First-principles data

Sr3GaN3 (space group P63/m, No. 176) by HSE06 hybrid DFT → theoretical minimum vertical gap between the valence and conduction bands 1.55 eV, theoretical Eg^SOC 1.44 eV
Sr2CdO3 (space group C2/c, No. 15) by HSE06 hybrid DFT → theoretical minimum vertical gap between the valence and conduction bands 3.15 eV, theoretical Eg^SOC 3.14 eV
ScInF6 (space group R-3, No. 148) by HSE06 hybrid DFT → theoretical minimum vertical gap between the valence and conduction bands 8.37 eV, theoretical Eg^SOC 8.36 eV
magnesium diarsenate (space group C2, No. 5) by HSE06 hybrid DFT → theoretical minimum vertical gap between the valence and conduction bands 5.52 eV, theoretical Eg^SOC 5.52 eV